First-principles data

| Compound | Space group | System | Method | Remark | Result |
|---|---|---|---|---|---|
| LaMn3Co9B6 | R3m | - | DFT (r2SCAN) | - | net spin moment 0.30 μB/atom |
| Ni6GaSe2 | I4mm, #107 | - | DFT (r2SCAN) | the magnetic order is undecided | net spin moment 0.03 μB/atom |
| UMoB4 | Cmmm, #65 | - | DFT (PBE) | - | net spin moment 0.11 μB/atom |
| YOsC2 | Cmcm, #63 | spin polarization neglected | DFT (r2SCAN) | - | mass density 9.60 g cm⁻³; cohesion energy 7.09 eV per atom; N(EF) 0.43 per eV per atom |
| Lu4Ag4O9 | Cm, #8 | - | DFT (r2SCAN) | - | mass density 8.48 g cm⁻³; cohesion energy 5.48 eV per atom |
| NbBeAlH8 | P-42m, #111 | - | DFT (r2SCAN) | - | net spin moment 0.00 μB/atom |
| LiBa4HgTlF | P4/nmm | - | DFT (r2SCAN) | - | mass density 5.37 g cm⁻³; energy relative to competing phases 46 meV/atom; cohesion energy 2.71 eV per atom; N(EF) 0.62 per eV per atom |
| PbBiTh4N4 | Cmmm | - | r2SCAN+rVV10 | - | heat of formation -1.67 eV per atom |